amorphous In-Ga-Zn oxide (In:Ga:Zn = 4:2:3), O atom (bonded to 1 Ga and 3 Zn; 3.77 Å from the defect) at interstitial H (charge -1; as a hydroxyl; nearest metals Ga at 2.4 Å, Zn at 2.6 Å, Zn at 2.8 Å, In at 2.9 Å and Ga at 3.0 Å); LAK on r2SCAN geometries (remark: such values missed their lab check; a learned potential made the glass; metals trap two of the electrons, and in HSE06 such forms are almost never as stable as charge +1; the sign means little, as η is near 1); quadrupole coupling C_Q of ¹⁷O: 3.20 MHz
single gas-phase pair of neutral Fe and Co atoms, lowest electronic state found, head-on collision, by centre-of-mass energy; scalar-relativistic Hartree-Fock (remark: not checked against measurements); distance of closest approach (at 3 eV): 1.974 Å; distance of closest approach (at 10 eV): 1.549 Å; distance of closest approach (at 30 eV): 1.226 Å; distance of closest approach (at 100 eV): 0.923 Å; distance of closest approach (at 300 eV): 0.710 Å; distance of closest approach (at 1000 eV): 0.518 Å
amorphous In-Ga-Zn oxide (In:Ga:Zn = 1:1:2), O atom (neighbours Ga at 1.83 Å (which has 3 O), Ga at 1.86 Å (4 O), Zn at 2.05 Å (4 O); 2.79 Å from the defect) at an O vacancy (charge +1; the missing O was bonded to 1 Ga and 3 Zn; nearest metals Ga at 1.8 Å, Zn at 2.1 Å, Zn at 2.2 Å, Zn at 2.2 Å and In at 2.9 Å); r²SCAN (remark: a learned potential made the glass; it may ionize in a larger cell; this form is never the stable one in HSE06); net s spin on the atom (in its PAW sphere): 0.006 electrons; net p spin on the atom (in its PAW sphere): 0.053 electrons
bare Ru(0001) surface, reaction [C5H6O2]H* + RuCpEt(CO)2 → [C5H6O2]Ru(C5H5)(CO)2* + C2H6 (RuCpEt(CO)2 = dicarbonyl(cyclopentadienyl)(ethyl)ruthenium) at a full inhibitor layer of acetylacetone (enol) (bound by Hacac → C5H7O2* + ½ H2; 2.5 per nm²), 1.57 nm² cell; r2SCAN+rVV10 (remark: not checked against measurements); transition-state energy (relative to the separated reactants): 1.28 eV; activation barrier (from the adsorbed state): 2.09 eV; reaction energy (from the separated reactants to the adsorbed products): -0.01 eV
amorphous Ga-Zn-O with Ga:Zn = 1:1, Zn atom (neighbours O at 1.95, 1.97, 2.00 and 2.04 Å; nearest metal Ga at 2.97 Å; 2.4 Å from the defect) at an O vacancy holding one H (charge 0; as H on metal; the missing O was bonded to 2 Ga and 1 Zn; nearest metals Zn at 1.8 Å, Ga at 1.9 Å, Zn at 2.5 Å, Ga at 2.8 Å and Ga at 3.3 Å); HSE06 on r2SCAN geometries (remark: not checked against measurements; a learned potential made the glass; the isotropic part lacks core polarization; this form is never the stable one in HSE06); isotropic ⁶⁷Zn hyperfine coupling: 11.2 MHz; principal ⁶⁷Zn hyperfine value (smallest in size): 10.6 MHz; principal ⁶⁷Zn hyperfine value (middle in size): 10.8 MHz; principal ⁶⁷Zn hyperfine value (largest in size): 12.3 MHz
gas-phase dissociative ionization e⁻ + IrCp → Ir + Cp⁺ + 2 e⁻; r2SCAN-D4//ωB97X-D3(BJ) (remark: not checked against measurements; includes a large, rough spin-orbit shift); thermochemical threshold energy at 0 K: 11.24 eV
single B adatom on the Co(0001) surface; transition-state theory on RPBE (remark: the same calculation in r2SCAN+rVV10 missed its lab check on barriers); rate per path of hopping in the easiest direction (25 °C): 5.1e+10 s⁻¹; rate per path of hopping in the easiest direction (100 °C): 1.4e+11 s⁻¹
gas-phase reaction InMe2(nBu) → InHMe2 + C4H8, C4H8: 1-butene; CCSD(T)//PBE0-D3(BJ) (remark: not checked against measurements); activation enthalpy at 298 K (one step): 141.7 kJ/mol
(101)-oriented alpha-cristobalite SiO2 with 4.9 Q3 Si-OH surface sites per nm², band of the bend of OH bonded to Si (the lower in wavenumber of 2 such; one mode per cell) at the reacting site before the step O-H* + Si(nPr)(OMe)3 → O-Si(nPr)(OMe)2* + MeOH, 1.6 nm² cell; PBEsol (remark: such values missed their lab check in r2SCAN+rVV10); harmonic wavenumber: 923 cm-1
reaction Rh(CH2CHCHCH2)Cp(g) → Rh(s) + 25/4 C(s) + 11/4 CH4(g); r2SCAN+rVV10//rev-vdW-DF2 (remark: this method missed its lab check, putting depositions too far uphill); electronic reaction energy: -4.87 eV; reaction free energy with each gas at 1 bar (200 °C): -5.83 eV; reaction free energy with each gas at 1 bar (300 °C): -6.01 eV; reaction free energy with each gas at 1 bar (400 °C): -6.18 eV
gas-phase reaction Mg(triaz)2 → Mg(triaz) + triaz, triaz: 1,3-diisopropyltriazenido; a collision-limit estimate on ωB97M(2)//PBE0-D3(BJ) (remark: not checked against measurements); log10 of an upper bound on the high-pressure rate constant in s⁻¹ (200 °C): -25.8; log10 of an upper bound on the high-pressure rate constant in s⁻¹ (300 °C): -17.5; log10 of an upper bound on the high-pressure rate constant in s⁻¹ (400 °C): -11.8
Al2O3/In0.5Ga0.5As(001) stack (As-terminated substrate), As atom (bonded to 1 As at 2.55 Å, 1 Ga at 2.59 Å and 1 In at 2.76 Å; 0.0 Å from the defect's centre; 0.9 Å into the In0.5Ga0.5As from the interface) at an As dangling bond (backed by one Al, one Ga and one In) (charge +1; 0.9 Å into the In0.5Ga0.5As from the interface) in a stack; HSE06 ΔSCF (remark: atoms' shifts narrowly missed their lab check; one small model of the interface; the alloy is an ordered stand-in; atoms move off their sites; the defect has rebonded away from its first site); core-level As 3d binding-energy shift (relative to the same atom without the defect): 0.07 eV
single gas-phase pair of neutral Zn and Hg atoms, lowest electronic state found, spin-unrestricted; scalar-relativistic r2SCAN; expectation value of S² (2.4 Å apart): 0.00; expectation value of S² (2.6 Å apart): 0.00; expectation value of S² (2.8 Å apart): 0.00
Si(100)-(2×1), with one H on each dimer atom, reaction SiMe3(NMe2) → SiMe3* + NMe2* (opening one of the surface's Si-Si bonds; SiMe3(NMe2) = (dimethylamino)trimethylsilane), 1.18 nm² cell; rev-vdW-DF2//r2SCAN+rVV10 (remark: r2SCAN+rVV10 missed its lab check on barriers); activation barrier (from the adsorbed state): 1.93 eV; transition-state energy (relative to the separated reactants): 1.48 eV
the gas-phase dissociative ionization e⁻ + HfEtCl2 → HfEtCl + Cl⁺ + 2 e⁻; r2SCAN-D4//ωB97X-D3(BJ) (remark: not checked against measurements; the spin-orbit correction may lower a closed shell slightly too much); thermochemical threshold energy at 0 K: 18.47 eV
alpha-alumina, Si_Al, charge +1, atom: Al with 6 O at 1.83 to 2.00 Å, 2.6 Å from the defect; PBEsol ΔSCF on r2SCAN geometries (remark: such values missed their lab check, which had only other elements); core-level Al 2p binding-energy shift (relative to the perfect crystal): 0.50 eV
amorphous In-Ga-O with In:Ga = 1:5, O atom (bonded to 3 Ga; 3.00 Å from the defect) at an O vacancy (charge +2; the missing O was bonded to 1 In and 3 Ga; nearest metals In at 2.0 Å, Ga at 2.2 Å, Ga at 2.4 Å, Ga at 2.8 Å and Ga at 3.3 Å); LAK on r2SCAN geometries (remark: such values missed their lab check; a learned potential made the glass; includes a lasting rearrangement of the glass); quadrupole coupling C_Q of ¹⁷O: 5.24 MHz
chlorine incorporated in place of oxygen in an amorphous In-Ga-O network (In-to-Ga ratio of 2 to 1); HSE06 (relaxed in HSE06) (remark: a learned potential made the glass; not checked against measurements; only 4 of 8 sites gave a value; the sites that gave a value needn't be typical); standard deviation over sites of the reaction energy of filling the O vacancy (from ½Cl2, charge 0 when empty and +1 when filled, Fermi level at the conduction band minimum): 0.66 eV
rutile tin dioxide (P4_2/mnm), Mo_Sn, charge +2, no free-carrier scattering, 1e20 defects/cm³, averaged over directions; r2SCAN + T-matrix and Boltzmann transport (remark: this method missed its lab check on dopants that give free carriers; the defect's scattering is probably a little low; the change in the bonds probably reaches beyond the atoms calculated); lattice thermal conductivity at 300 K (free paths limited by boundaries to 20 nm): 9.94 W/(m K); lattice thermal conductivity at 300 K (free paths limited by boundaries to 100 nm): 17.4 W/(m K); lattice thermal conductivity at 300 K (free paths limited by boundaries to 1000 nm): 26.4 W/(m K)
the gas-phase dissociative ionization e⁻ + SiCl2(OMe) → SiCl2 + OCH3⁺ (rearranged) + 2 e⁻; PBE0-D3(BJ)//ωB97X-D3(BJ) (remark: not checked against measurements); thermochemical threshold energy at 0 K: 10.36 eV
amorphous In-Ga-Zn oxide (In:Ga:Zn = 2:1:1), In atom (bonded to 6 O; 2.76 Å from the defect) at interstitial H (charge +1; as a hydroxyl; nearest metals In at 2.4 Å, In at 2.5 Å, Ga at 2.6 Å, In at 2.8 Å and In at 3.0 Å); LAK on r2SCAN geometries (remark: such values missed their lab check, which had only other elements; a learned potential made the glass); quadrupole coupling C_Q of ¹¹⁵In: 200 MHz
surface reaction AlH(CH3)2Cl* + TiCl3* → Ti(CH3)Cl3* + AlH(CH3)Cl* on the Al-terminated γ-TiAl(110) surface; r2SCAN+rVV10//rev-vdW-DF2 (remark: the same calculation in rev-vdW-DF2 missed its lab check; a bond is so stretched that an adsorbate may be little more than its pieces; the energy of spin polarization is rev-vdW-DF2's; the slab's lower magnetic state isn't used); activation barrier from the separately adsorbed reactants: 0.65 eV
gas-phase reaction InF3(py) → InF3 + pyridine, py: pyridine; ωB97M-V//PBE0-D3(BJ) (remark: this method missed its lab check); bond dissociation enthalpy at 298 K: 152.4 kJ/mol; Gibbs energy of reaction at 298 K and 1 bar: 112 kJ/mol; Gibbs energy of reaction at 500 K and 1 bar: 82 kJ/mol; Gibbs energy of reaction at 700 K and 1 bar: 53 kJ/mol
dissociative electron ionisation of an isolated HfCl3(NC4H8) molecule into HfCl2(NC4H8)⁺, atomic chlorine and 2 outgoing electrons, ligand: pyrrolidino; B2GP-PLYP-D3(BJ)//ωB97X-D3(BJ) (remark: not checked against measurements); thermochemical threshold energy at 0 K: 11.98 eV